Crystal & Symmetry & System & Theory & Remark & Result & expt. \\
\hline
chromium silicon tritelluride & - & freestanding sheet & HSEsol & doubtful: the k-points may have missed a band edge, or a crossing of bands & calculated max. energy gap near E_F 1.369 eV; calculated gap between the highest occupied and lowest unoccupied levels 1.369 eV & - \\
ordered Sn0.5Ge0.5O2 & No. 13 & neutral Ge monovacancy (VGe), 24-atom simulation cell & GGA-PBEsol & - & calculated max. energy gap near E_F 1.398 eV; calculated gap between the highest occupied and lowest unoccupied levels 0.000 eV & - \\
Ba4HfO12TiZr2 & No. 107 & N-for-O substitution (NO) (site 5 of 5), 8.33% N doping & HSEsol & doubtful & calculated max. energy gap near E_F 1.865 eV & - \\
BiSbFe2O6 & R3 & Sn substituting for Fe (6-fold site), 1 in 8 & GGA-PBE & doubtful: the moment doesn't fit the electron count, so bands are partly filled on this k-mesh & calculated max. energy gap near E_F 0.899 eV; calculated gap between the highest occupied and lowest unoccupied levels 0.000 eV & - \\
Ge2SSe & - & neutral Ge vacancy (5-fold site) in a sheet, 36-atom cell & r²SCAN & - & calculated max. energy gap near E_F 1.211 eV; calculated gap between the highest occupied and lowest unoccupied levels 0.000 eV & - \\
Ga3Al2P4As & Imm2 & neutral Al-on-P antisite (next to 3 Al and 1 Ga), 30-atom cell & DFT-LDA & doubtful: the moment doesn't fit the electron count, so bands are partly filled on this k-mesh & calculated max. energy gap near E_F 0.574 eV; calculated gap between the highest occupied and lowest unoccupied levels 0.000 eV & - \\
magnesium difluoride & No. 152 & O-for-F substitution (OF), 5.56% O doping & HSE06@PBE & doubtful & calculated max. energy gap near E_F 3.874 eV & undoped MgF2 (P42/mnm): band gap 12.2 eV \\
C2HfSi & No. 156 & Al-for-Si substitution (AlSi) (site 1 of 2), on 1 of 8 sublattice sites & RPBE & - & calculated max. energy gap near E_F 0.990 eV; calculated gap between the highest occupied and lowest unoccupied levels 0.000 eV & - \\
KO3Pd2 & No. 166 & Ba-for-K substitution (BaK), on 1 of 8 sublattice sites & r2SCAN+D3(BJ)-ATM & - & calculated max. energy gap near E_F 0.402 eV; calculated gap between the highest occupied and lowest unoccupied levels 0.000 eV & - \\
CuAu-ordered Al0.5Ga0.5N & - & Si-for-N substitution (SiN), on 1 of 16 sublattice sites & DFT-LDA & - & calculated max. energy gap near E_F 0.973 eV; calculated gap between the highest occupied and lowest unoccupied levels 0.000 eV & - \\
WSe2 & - & neutral W vacancy in a sheet, 36-atom cell & WC & doubtful: the moment doesn't fit the electron count, so bands are partly filled on this k-mesh & calculated max. energy gap near E_F 0.767 eV; calculated gap between the highest occupied and lowest unoccupied levels 0.000 eV & - \\
Al2CTe & No. 160 & - & HSE & doubtful: the step to a band edge, which was taken from another method's bands, may not hold here & calculated max. energy gap near E_F 0.377 eV; calculated gap between the highest occupied and lowest unoccupied levels 0.377 eV & - \\